DFT results

wurtzite GaN (P63mc), As on N's site next to interstitial H, charge 0, spin 1/2, about Cs symmetry, nucleus: Ga with 1 H at 1.82 Å and 3 N at 1.96 to 1.97 Å, with the most spin | DD-PBE0 on HSE06 geometries (remark: this charge is never the stable one; the isotropic part lacks core polarization) | gallium-69 contact hyperfine constant: 2309 MHz | b(⁶⁹Ga) (axial hf term, A∥ = a + 2b): 96.9 MHz